DFT results

CHGNet 0.3.0 (machine-learned potential) run on ordered Si0.25Ge0.75C in P-43m, no. 215 finished: modulus of rigidity (Hill average) = 35.58 GPa, E_Hill = 102.7 GPa, mixing energy relative to SiC and GeC in the F-43m structure = -15.84 meV atom⁻¹, Poisson's ratio (Voigt–Reuss–Hill average) = 0.442, theoretical Vickers hardness (Hv, empirical model) = 5.373 GPa, polycrystalline P-wave velocity = 8.136 km/s
MACE-MPA-0 (machine-learned potential) run on Zn6TeSO4 in Cm finished: modulus of rigidity (Hill average) = 30.57 GPa, E_Hill = 82.15 GPa, Γ-point frequency of the computational cell's topmost phonon branch = 423.3 cm^-1, mixing energy relative to Zn3SO2 and Zn3TeO2 in the Cmc21 structure = 13.74 meV atom⁻¹, Poisson's ratio (Voigt–Reuss–Hill average) = 0.344, polycrystalline P-wave velocity = 4.825 km/s
GFN1-xTB (tight binding) run on B5P3As2 in Imm2, no. 44 finished: modulus of rigidity (Hill average) = 133.0 GPa, E_Hill = 312.3 GPa, Poisson's ratio (Voigt–Reuss–Hill average) = 0.174, theoretical Vickers hardness (Hv, empirical model) = 20.08 GPa
MACE-MPA-0+D3(BJ) (machine-learned potential) run on GaAl2Tl3Zn3O12 in Cm, no. 8 finished: modulus of rigidity (Hill average) = 46.09 GPa, E_Hill = 125.4 GPa, Γ-point frequency of the computational cell's topmost phonon branch = 610.8 cm^-1, mixing energy relative to ZnTlGaO4 and ZnTlAlO4 in the R3m structure = -2.538 meV atom⁻¹
MACE-MPA-0 (machine-learned potential) run on Ga10P8SbAs in Pm, no. 6 finished: modulus of rigidity (Hill average) = 38.27 GPa, E_Hill = 97.96 GPa, Γ-point frequency of the computational cell's topmost phonon branch = 356.8 cm^-1, mixing energy relative to Ga5P4As and Ga5P4Sb in the R3m structure = 0.789 meV atom⁻¹, Poisson's ratio (Voigt–Reuss–Hill average) = 0.280, theoretical Vickers hardness (Hv, empirical model) = 5.779 GPa
PET-OMAD-S (machine-learned potential) run on NbW2Si6 in Fmmm finished: modulus of rigidity (Hill average) = 148.0 GPa, E_Hill = 354.6 GPa
EAM (force field) run on PdNi2Pt2 in Cm, no. 8 finished: modulus of rigidity (Hill average) = 56.92 GPa, E_Hill = 157.4 GPa, Γ-point frequency of the computational cell's topmost phonon branch = 222.5 cm^-1, mixing energy relative to Pt2Ni3 and Pt2Pd3 in the C2/m structure = 34.30 meV atom⁻¹, Poisson's ratio (Voigt–Reuss–Hill average) = 0.383, polycrystalline P-wave velocity = 4.400 km/s
PET-MAD-S 1.6 (machine-learned potential) run on ordered TiSi0.5Sn0.5 in Pmn21, no. 31 finished: modulus of rigidity (Hill average) = 45.40 GPa, E_Hill = 119.8 GPa
MACE-MPA-0+D3(BJ) (machine-learned potential) run on Bi3SbSe2Te4 in Pm, no. 6 finished: modulus of rigidity (Hill average) = 17.52 GPa, E_Hill = 45.16 GPa
PET-OMat-S (machine-learned potential) run on MoTi5N6 in C2/m, no. 12 finished: modulus of rigidity (Hill average) = 141.5 GPa, E_Hill = 361.1 GPa, Poisson's ratio (Voigt–Reuss–Hill average) = 0.276, polycrystalline P-wave velocity = 8.744 km/s, aggregate shear-wave velocity VS = 4.861 km/s, Debye temperature from elastic constants = 756.0 K
PET-OMat-S (machine-learned potential) run on NbTi4N5 in Immm, no. 71 finished: modulus of rigidity (Hill average) = 145.3 GPa, E_Hill = 371.1 GPa, Poisson's ratio (Voigt–Reuss–Hill average) = 0.277, polycrystalline P-wave velocity = 8.908 km/s, aggregate shear-wave velocity VS = 4.949 km/s, Debye temperature from elastic constants = 763.7 K
MACE-MPA-0 (machine-learned potential) run on Pb3SnSi4C5Ge3 in Pm, no. 6 finished: modulus of rigidity (Hill average) = 27.04 GPa, E_Hill = 72.16 GPa, Γ-point frequency of the computational cell's topmost phonon branch = 615.4 cm^-1, mixing energy relative to Sn4Si4C5Ge3 and Pb4Si4C5Ge3 in the Pm structure = -14.88 meV atom⁻¹, Poisson's ratio (Voigt–Reuss–Hill average) = 0.334, polycrystalline P-wave velocity = 4.083 km/s